According to RPBE, a B monomer on Ir(100) (remark: the same calculation in r2SCAN+rVV10 missed its lab check on barriers) has a minimum activation energy for surface diffusion by hopping of 1.651 eV.
At the DFT (PBEsol) level, a single Co adatom on Mo-substituted Cu(111) (Mo in 1/4 of the top layer) (remark: not checked against measurements; a lower route may have been missed; functionals disagree on its spin; the added element's arrangement is assumed) shows a minimum activation energy for surface diffusion by hopping of 0.441 eV and an energy barrier for the exchange mechanism with a surface atom of 0.676 eV.
According to DFT (PBEsol), a Si monomer on Al(111) (remark: the same calculation in r2SCAN+rVV10 missed its lab check on barriers) has a minimum activation energy for surface diffusion by hopping of 0.035 eV.
According to r2SCAN+rVV10, a P monomer on Ag(100) (remark: this method missed its lab check on barriers) has a minimum activation energy for surface diffusion by hopping of 1.044 eV.